crystal; space group; system; theory; bulk modulus [GPa]
AgFe₈; I4/mmm; -; MACE-MPA-0 (machine-learned potential); 164
TaBa₂GeO₆; P4/mmm; on the lattice of Ba2TaSnO6; HSE06; 84
CrSi2-type TaGe₂; -; -; PBEsol; 166
MnCo2Ni; I-4m2; -; PBEsol; 243
BiKSeTe; R3m; -; PET-MAD-S 1.6 (machine-learned potential); 29
Ba₃AsClBr₂; P4/mmm; -; PBEsol; 29
GaZnPd₂Y₄; R3̄m; -; PET-OMat-S (machine-learned potential); 73
ZnCd₂Te₃; P3m1; -; r2SCAN; 43
Ni₄PtCo₂Fe; Pmmm; -; PET-OMat-S (machine-learned potential); 190
Y₂S₃; P3̄m1; -; LDA+SOC; 77
SrCa4Bi2O2; Pmm2; -; SevenNet-0+D3(BJ) (machine-learned potential); 53
PbVGe; P3₁12; -; PET-OMat-S (machine-learned potential); 51
Cs2NaMnH6; P-3m1; -; MACE-MPA-0 (machine-learned potential); 22
PdFe4Co4Ni; P4mm; -; SevenNet-l3i5 (machine-learned potential); 203
Al₄Nb₂Lu; I4/mmm; -; HSEsol; 129
HgSrBaGe; F4̄3m; on the lattice of BaSrHgSn; PET-OMAD-S (machine-learned potential); 23